Simulation summary

| crystal | case | method | Bader charge of the H atom in charge state +1 [e] |
|---|---|---|---|
| C-type lanthanum(III) oxide | H on the O site | r2SCAN | -0.70 |